First-principles data

monoclinic Sn3Ge4SeTe6 (Cm, No. 8)
functional: PBEsol
formation energy: -0.2 eV per atom

Mo2S3Se (R3m)
functional: optB88-vdW
remark: doubtful: it includes the strain energy of another functional's geometry
formation energy: -0.9 eV per atom

LiBS2 (P3m1)
functional: PBEsol
remark: doubtful: it includes the strain energy of another functional's geometry
formation energy: -0.6 eV per atom

orthorhombic IrWO5 (Amm2, No. 38)
functional: PBE
formation energy: -1.4 eV per atom

orthorhombic MgSiN2
functional: PBE
remark: doubtful: it includes the strain energy of another functional's geometry
formation energy: -1.1 eV per atom

cubic PbTiO3 (Pm-3m)
functional: r2SCAN
formation energy: -2.5 eV per atom
experiment: PbTiO3 (macedonite, P4mm): formation enthalpy -1198.7 kJ/mol (298.15 K)

trigonal AlSc2N3 (P-3m1, No. 164)
functional: r2SCAN
formation energy: -1.9 eV per atom

hexagonal ZnGeN2 (P-6m2, No. 187)
functional: vdW-DF
formation energy: 0.5 eV per atom

ZrC (P63/mmc), started as NiAs type
functional: PET-OMat-S (machine-learned potential)
formation energy: -0.4 eV per atom
experiment: ZrC (Fm-3m): formation enthalpy -207.1 kJ/mol (298 K)

rhombohedral TaCr4C5 (R-3m, No. 166)
functional: rev-vdW-DF2
remark: doubtful: it includes the strain energy of another functional's geometry
formation energy: 0.0 eV per atom

orthorhombic Na2LiS3 (Amm2, No. 38)
functional: SevenNet-l3i5 (machine-learned potential)
formation energy: -0.9 eV per atom

monoclinic NaCr3Ni2O8 (Cm, No. 8)
functional: PBE+U
formation energy: -1.8 eV per atom